DFT results

## the reaction CH3C(CH)OH* → CH3C(C)OH* + H* on Ir(100)
harmonic transition-state theory on r2SCAN+rVV10//rev-vdW-DF2 results
remark: the same calculation in rev-vdW-DF2 missed its lab check on barriers
log10 of the forward rate constant in s⁻¹ at 200 °C: 8.1
log10 of the forward rate constant in s⁻¹ at 300 °C: 9.1
log10 of the forward rate constant in s⁻¹ at 400 °C: 9.8
log₁₀(k_−1/s⁻¹), reverse step, per site with θ = 1 for each reacting adsorbate, T = 300 °C: 0.9

## the reaction CH3OH* → CH3O* + H* on Ru(10-15) precovered with 8.9 CO per nm², 1.35 nm² cell
harmonic transition-state theory on rev-vdW-DF2 results
remark: this method missed its lab check on clean surfaces' barriers; the layer rearranges into a higher form than its reference, and a lower one may exist; the search may have missed a lower arrangement of the layer
log10 of the forward rate constant in s⁻¹ at 200 °C: 8.8
log10 of the forward rate constant in s⁻¹ at 300 °C: 9.6
log10 of the forward rate constant in s⁻¹ at 400 °C: 10.2
log₁₀(k_−1/s⁻¹), reverse step, per site with θ = 1 for each reacting adsorbate, T = 300 °C: 5.3

## the reaction CH2CHCH* + O* → CHCHCH* + OH* on Rh(100)
harmonic transition-state theory on rev-vdW-DF2 results
remark: this method missed its lab check on barriers; a lower path, on which other bonds change too, may exist
log10 of the forward rate coefficient in s⁻¹ per surface site at 200 °C, for unit coverages of the reactants: 0.1
log10 of the forward rate coefficient in s⁻¹ per surface site at 300 °C, for unit coverages of the reactants: 2.3
log10 of the forward rate coefficient in s⁻¹ per surface site at 400 °C, for unit coverages of the reactants: 3.9
log₁₀(k_−1/s⁻¹), reverse step, per site with θ = 1 for each reacting adsorbate, T = 300 °C: 0.4

## SiHCl₃(ad) → SiCl₃(ad) + H(ad) on RuSi(110) (CsCl prototype, Ru/Si-terminated) with Ru precoverage 16.5 nm⁻², slab area 0.97 × 10⁻¹⁴ cm² per cell
harmonic transition-state theory on rev-vdW-DF2 results
remark: this method missed its lab check on clean surfaces' barriers; the program warned about an electronic state; an adsorbed state may be short-lived; it may split as it lands; the saddle is mainly another motion than the bond's breaking; may be too fast, as any rise to the separated fragments isn't counted
log10 of the forward rate constant in s⁻¹ at 200 °C: 11.1
log10 of the forward rate constant in s⁻¹ at 300 °C: 11.3
log10 of the forward rate constant in s⁻¹ at 400 °C: 11.5

## the reaction Mo(C6H6)2* → Mo(cyclo[CCHCHCHCHCH])(C6H6)* + H* on Si-terminated tetragonal MoSi2(112) precovered with 1.2 C6H6 per nm², 1.65 nm² cell
harmonic transition-state theory on r2SCAN+rVV10//rev-vdW-DF2 results
remark: the same calculation in rev-vdW-DF2 missed its lab check on clean surfaces' barriers; an adsorbed state may be short-lived; may be too fast, as any rise to the separated fragments isn't counted
log10 of the forward rate constant in s⁻¹ at 200 °C: 0.8
log10 of the forward rate constant in s⁻¹ at 300 °C: 2.8
log10 of the forward rate constant in s⁻¹ at 400 °C: 4.2

## reaction TaH(NH3)Cp2* → Ta(NH3)Cp2* + H* on N-terminated ε-TaN(10-11)
harmonic transition-state theory on rev-vdW-DF2 results
remark: this method missed its lab check on barriers; an adsorbate's ring lies on the surface, and has nearly left its metal; the barrier may be far too high, as the path may not begin at the reactant's lowest pose
log10 of the forward rate constant in s⁻¹ at 200 °C: 5.9
log10 of the forward rate constant in s⁻¹ at 300 °C: 7.0
log10 of the forward rate constant in s⁻¹ at 400 °C: 7.8

## surface reaction SiClCH₂CHCH₂_ads → SiCH₂CHCH₂_ads + Cl_ads on NiSi(010) terminated by both Ni and Si atoms (axis convention b < a < c)
harmonic transition-state theory on RPBE//rev-vdW-DF2 results
log10 of the forward rate constant in s⁻¹ at 200 °C: 8.1
log10 of the forward rate constant in s⁻¹ at 300 °C: 8.8
log10 of the forward rate constant in s⁻¹ at 400 °C: 9.4
log₁₀(k_−1/s⁻¹), reverse step, per site with θ = 1 for each reacting adsorbate, T = 300 °C: 10.0

## BOC(CH₃)(CHC(CH₃)(O))(a) fragmentation to acac(a) + B(a) on (111)-oriented molybdenum, acac: acetylacetonate
harmonic transition-state theory on optB88-vdW//rev-vdW-DF2 results
remark: the same calculation in rev-vdW-DF2 missed its lab check on barriers
log10 of the forward rate constant in s⁻¹ at 200 °C: 4.1
log10 of the forward rate constant in s⁻¹ at 300 °C: 5.6
log10 of the forward rate constant in s⁻¹ at 400 °C: 6.7
log₁₀(k_−1/s⁻¹), reverse step, per site with θ = 1 for each reacting adsorbate, T = 300 °C: 3.8

## surface reaction SiH₂Cl₂* → SiH₂Cl* + Cl* on silicon-terminated CoSi₂(111) precovered with 3.6 CO/nm², slab area 1.12 × 10⁻¹⁴ cm² per cell
harmonic transition-state theory on rev-vdW-DF2 results
remark: this method missed its lab check on clean surfaces' barriers
log10 of the forward rate constant in s⁻¹ at 200 °C: 3.4
log10 of the forward rate constant in s⁻¹ at 300 °C: 4.9
log10 of the forward rate constant in s⁻¹ at 400 °C: 5.9
log₁₀(k_−1/s⁻¹), reverse step, per site with θ = 1 for each reacting adsorbate, T = 300 °C: 2.4
log₁₀ of the reaction probability per gas-surface collision at 300 °C, without blocking by the layer: -7.3

## bond cleavage in SiH₂Cl₂* forming SiH₂Cl* + Cl* on Si-terminated tetragonal WSi₂(112) after preadsorption of 8.0 Cl atoms nm⁻², slab area 1.24 × 10⁻¹⁴ cm² per cell
harmonic transition-state theory on rev-vdW-DF2 results
remark: this method missed its lab check on clean surfaces' barriers; the surface itself rearranges; the layer rearranges into a lower form than its reference; the layer has a lower arrangement that the search missed; the barrier may be too high, as the path starts above the reactants' lowest state; counts from the reactant's rearranged layer; the top may be too high, as its layer is in a higher form than the reactant's; may include a further rebuilding of the surface
log10 of the forward rate constant in s⁻¹ at 200 °C: -11.4
log10 of the forward rate constant in s⁻¹ at 300 °C: -7.3
log10 of the forward rate constant in s⁻¹ at 400 °C: -4.4

## decomposition of the NO adsorbate to N and O adatoms on mixed Al/Ru-terminated RuAl(110)
harmonic transition-state theory on rev-vdW-DF2 results
remark: this method missed its lab check on barriers
log10 of the forward rate constant in s⁻¹ at 200 °C: 10.1
log10 of the forward rate constant in s⁻¹ at 300 °C: 10.5
log10 of the forward rate constant in s⁻¹ at 400 °C: 10.7
log₁₀(k_−1/s⁻¹), reverse step, per site with θ = 1 for each reacting adsorbate, T = 300 °C: -7.9

## reaction Al(CH3CH(CH2)CH3)2* + Ti(N(CH3)2)2Cl2* → Al(CH3CH(CH2)CH3)2Cl* + Ti(N(CH3)2)2Cl* on Al-terminated Al3Ti(110)
harmonic transition-state theory on r2SCAN+rVV10//rev-vdW-DF2 results
remark: the same calculation in rev-vdW-DF2 missed its lab check on barriers; may include the slab's own magnetism; close to its periodic image, so may depend on the cell's size; only an estimate, as no saddle converged
log10 of the forward rate coefficient in s⁻¹ per surface site at 200 °C, for unit coverages of the reactants: 5.3
log10 of the forward rate coefficient in s⁻¹ per surface site at 300 °C, for unit coverages of the reactants: 6.7
log10 of the forward rate coefficient in s⁻¹ per surface site at 400 °C, for unit coverages of the reactants: 7.6
log₁₀(k_−1/s⁻¹), reverse step, per site with θ = 1 for each reacting adsorbate, T = 300 °C: 5.7

## reaction SiH₃Cl* → SiH₃* + Cl* on Si-terminated NiSi₂(111) precovered with 9.5 Cl per nm², slab area 1.15 × 10⁻¹⁴ cm² per cell
harmonic transition-state theory on r2SCAN+rVV10//rev-vdW-DF2 results
remark: the same calculation in rev-vdW-DF2 missed its lab check on clean surfaces' barriers; the surface itself rearranges; the layer rearranges into a higher form than its reference, and a lower one may exist
log10 of the forward rate constant in s⁻¹ at 200 °C: -24.8
log10 of the forward rate constant in s⁻¹ at 300 °C: -18.6
log10 of the forward rate constant in s⁻¹ at 400 °C: -14.3
log₁₀(k_−1/s⁻¹), reverse step, per site with θ = 1 for each reacting adsorbate, T = 300 °C: -4.5
log₁₀ of the reaction probability per gas-surface collision at 300 °C, without blocking by the layer: -31.4

## the reaction CH3CH2CH2N(CH3)CH3* → CH3CHCH2N(CH3)CH3* + H* on Al/Cu-terminated θ-CuAl2(101)
harmonic transition-state theory on rev-vdW-DF2 results
remark: this method missed its lab check on barriers
log10 of the forward rate constant in s⁻¹ at 200 °C: -3.1
log10 of the forward rate constant in s⁻¹ at 300 °C: -0.4
log10 of the forward rate constant in s⁻¹ at 400 °C: 1.5
log₁₀(k_−1/s⁻¹), reverse step, per site with θ = 1 for each reacting adsorbate, T = 300 °C: 3.3
log10 of the fraction of gas-phase collisions with the surface that lead to reaction at 300 °C: -8.4

## CH₂C(ads) → CHC(ads) + H(ads) on Al-terminated NiAl(100)
harmonic transition-state theory on r2SCAN+rVV10//rev-vdW-DF2 results
remark: the same calculation in rev-vdW-DF2 missed its lab check on barriers
log10 of the forward rate constant in s⁻¹ at 200 °C: 4.3
log10 of the forward rate constant in s⁻¹ at 300 °C: 5.8
log10 of the forward rate constant in s⁻¹ at 400 °C: 6.9
log₁₀(k_−1/s⁻¹), reverse step, per site with θ = 1 for each reacting adsorbate, T = 300 °C: 4.7

## reaction Hf(NH2)CpCl* → Hf(HCl)Cp(NH)* on Hf/N-terminated HfN(100)
harmonic transition-state theory on RPBE//rev-vdW-DF2 results
remark: the path's real top is probably higher; probably too high; only an estimate, as no saddle converged
log10 of the forward rate constant in s⁻¹ at 200 °C: -18.9
log10 of the forward rate constant in s⁻¹ at 300 °C: -13.2
log10 of the forward rate constant in s⁻¹ at 400 °C: -9.1

## the reaction Ti(CH3)2(Cp)* → Ti(CH3)2* + (Cp)* on N/Ti-terminated TiN(100)
harmonic transition-state theory on optB88-vdW//rev-vdW-DF2 results
remark: the same calculation in rev-vdW-DF2 missed its lab check on barriers; the saddle has no imaginary mode on a rigid slab
log10 of the forward rate constant in s⁻¹ at 200 °C: -2.2
log10 of the forward rate constant in s⁻¹ at 300 °C: 0.6
log10 of the forward rate constant in s⁻¹ at 400 °C: 2.7
log₁₀(k_−1/s⁻¹), reverse step, per site with θ = 1 for each reacting adsorbate, T = 300 °C: 8.6

## Ni–ligand bond scission in Ni(CH₃N(CH₂)CH₂CH₂N(CH₃)CH₃)* forming Ni* and CH₃N(CH₂)CH₂CH₂N(CH₃)CH₃* on Ni₂Al₃(101̄1) with Al termination
harmonic transition-state theory on r2SCAN+rVV10//rev-vdW-DF2 results
remark: the same calculation in rev-vdW-DF2 missed its lab check on barriers; the surface itself rearranges
log10 of the forward rate constant in s⁻¹ at 200 °C: 0.2
log10 of the forward rate constant in s⁻¹ at 300 °C: 2.5
log10 of the forward rate constant in s⁻¹ at 400 °C: 4.0

## surface reaction CH₃CHCHC(CH₃)O* → CH₃CCHC(CH₃)O* + H* over η2-CuAl(001) (Al/Cu termination, b < c < a setting)
harmonic transition-state theory on rev-vdW-DF2 results
remark: this method missed its lab check on barriers
log10 of the forward rate constant in s⁻¹ at 200 °C: -0.6
log10 of the forward rate constant in s⁻¹ at 300 °C: 1.9
log10 of the forward rate constant in s⁻¹ at 400 °C: 3.7
log₁₀(k_−1/s⁻¹), reverse step, per site with θ = 1 for each reacting adsorbate, T = 300 °C: 8.5
log10 of the fraction of gas-phase collisions with the surface that lead to reaction at 300 °C: 0.0